An N atom (bonded to H, and to 3 Ru of the surface) of intact adsorbed NH on (2×2)-O/Ru(0001) (0.25 ML, hcp hollow) (surface coverage 0.99 nm⁻²) was studied in r2SCAN ΔSCF on r2SCAN+rVV10 geometries, where its core-level N 1s binding energy (from the Fermi level, calibrated to one measured line) equals 397.41 eV. An N atom (in C6H17HfN2O; bonded to 2 C and Hf, and to Zr of the surface) of the adsorbed product of the step O-Hf(NEtMe)3* + H2O → O-Hf(NEtMe)2(OH)* + HNEtMe (earlier: Hf(NEtMe)4 binds at O-H and loses NEtMe as HNEtMe) on hydroxylated monoclinic ZrO2(-111), with 4.5 bridging OH per nm² (coverage 0.75 per nm²) was studied in HSE06 ΔSCF on r2SCAN+rVV10 geometries (remark: its lab check passed, but had no case like this; the product may have lower forms), where its core-level N 1s binding energy (from the vacuum level of the adsorbate-free surface, calibrated to one measured line) equals 402.60 eV. An N atom (in C6H4N3; bonded to N and C) of reacted benzotriazole (split into C6H4N3 (on Hf) and H (on O)) on bare monoclinic-phase HfO2 (-111) substrate (surface coverage 0.76 nm⁻²) was studied in PBEsol ΔSCF on r2SCAN+rVV10 geometries (remark: its lab check passed, but had no case like this; other products may be lower), where its core-level N 1s binding energy (from the vacuum level of the adsorbate-free surface, calibrated to one measured line) equals 404.24 eV. An N atom (bonded to H, N and C, and to Cu of the surface) of intact adsorbed tBuNHNH2 on pristine Cu(111) (surface coverage 1.14 nm⁻²) was studied in PBEsol ΔSCF on r2SCAN+rVV10 geometries (remark: its lab check passed, but had no case like this), where its core-level N 1s binding energy (from the Fermi level, calibrated to one measured line) equals 400.57 eV. A surface N atom (bonded to 3 Ga, and to Si of the adsorbate; 0.1 Å above the adsorbate-free surface's top heavy atom; one of 2 alike) beside reacted Si2Cl6 (split into Cl4Si2 (on Ga and N) and 2 × Cl (on Ga)) on bare GaN(10-10) surface (surface coverage 1.01 nm⁻²) was studied in r2SCAN ΔSCF on r2SCAN+rVV10 geometries (remark: its lab check passed, but had no case like this; other products may be lower), where its core-level N 1s binding energy (from the vacuum level of the adsorbate-free surface, calibrated to one measured line) equals 402.86 eV, its core-level N 1s binding-energy shift (relative to the substrate's own line) equals 1.08 eV, its initial-state part of the N 1s shift (relative to the substrate's own line) equals 0.88 eV and its final-state (screening) part of the N 1s shift (relative to the substrate's own line) equals 0.20 eV. A surface N atom (bonded to 5 Ti, and to Ta of the adsorbate; level with the adsorbate-free surface's top heavy atom) beside the adsorbed product of the step TaCl5 → TaCl4* + Cl* on bare TiN(100) (coverage 0.86 per nm²) was studied in PBEsol ΔSCF on r2SCAN+rVV10 geometries (remark: its lab check passed, but had no case like this; the product may have lower forms), where its core-level N 1s binding energy (from the Fermi level, calibrated to one measured line) equals 398.24 eV and its core-level N 1s binding-energy shift (relative to the substrate's own line) equals 0.80 eV. Within r2SCAN ΔSCF on r2SCAN+rVV10 geometries, an N atom (in C9H24N3Zr; bonded to 2 C and Zr, and to 2 Mo of the surface) of reacted Zr(NEtMe)4 (split into C9H24N3Zr (on Mo and O) and C3H8N (on Mo)) on Mo(110)-(2×1) with 0.5 ML of O in threefold hollow sites (surface coverage 0.55 nm⁻²) (remark: its lab check passed, but had no case like this; other products may be lower) is found to have a core-level N 1s binding energy (from the Fermi level, calibrated to one measured line) of 398.49 eV. An N atom (in C2H6N; bonded to 2 C, and to 2 Pt of the surface) of the adsorbed product of the step Hf(NMe2)4 → Hf(NMe2)3* + NMe2* on pristine Pt(111) (surface coverage 0.94 nm⁻²) was studied in PBEsol ΔSCF on r2SCAN+rVV10 geometries (remark: its lab check passed, but had no case like this; the program warned about the relaxation's electronic state; the product may have lower forms), where its core-level N 1s binding energy (from the Fermi level, calibrated to one measured line) equals 398.82 eV. Within r2SCAN ΔSCF on r2SCAN+rVV10 geometries, an N atom (in C6H18N3Zr; bonded to 2 C and Zr; one of 2 alike) of the adsorbed product of the step Zr(NMe2)4 → Zr(NMe2)3* + NMe2* on bare Ge(100), with buckled dimers (p(2×2)) (coverage 0.78 per nm²) (remark: its lab check passed, but had no case like this; the product may have lower forms) is found to have a core-level N 1s binding energy (from the vacuum level of the adsorbate-free surface, calibrated to one measured line) of 403.14 eV. An added N atom (bonded to 1 O at 1.45 Å, 1 Ga at 1.91 Å, 1 Zn at 1.96 Å and 1 In at 2.17 Å; 2.2 Å into the amorphous InGaZnO4 from the interface) at an O vacancy with added N (charge +1; 2.2 Å into the amorphous InGaZnO4 from the interface) in a stack of amorphous InGaZnO4 capped with amorphous SiO2 (model no. 2) was studied in r2SCAN ΔSCF on HSE06 geometries (remark: atoms' shifts narrowly missed their lab check; one small model of the interface; includes a wider rearrangement of the stack; atoms move off their sites), where its core-level N 1s binding energy (from the valence band maximum of amorphous InGaZnO4, calibrated to one measured line) equals 396.93 eV. An N atom (in C2H6N; bonded to 2 C, and to 2 Ni of the surface) of the adsorbed product of the step Ti(NMe2)4 → Ti(NMe2)3* + NMe2* on pristine Ni(111) (surface coverage 1.20 nm⁻²) was studied in r2SCAN ΔSCF on r2SCAN+rVV10 geometries (remark: its lab check passed, but had no case like this; the product may have lower forms), where its core-level N 1s binding energy (from the Fermi level, calibrated to one measured line) equals 398.09 eV. A surface N atom (bonded to 3 Al, and to Si of the adsorbate; 0.1 Å above the adsorbate-free surface's top heavy atom) beside reacted SiH3(NiPr2) (split into C6H16NSi (on Al and N) and H (on Al)) on bare AlN(10-10) surface (surface coverage 1.08 nm⁻²) was studied in r2SCAN ΔSCF on r2SCAN+rVV10 geometries (remark: its lab check passed, but had no case like this; other products may be lower), where its core-level N 1s binding energy (from the vacuum level of the adsorbate-free surface, calibrated to one measured line) equals 402.18 eV, its core-level N 1s binding-energy shift (relative to the substrate's own line) equals 1.07 eV, its initial-state part of the N 1s shift (relative to the substrate's own line) equals 0.86 eV and its final-state (screening) part of the N 1s shift (relative to the substrate's own line) equals 0.21 eV.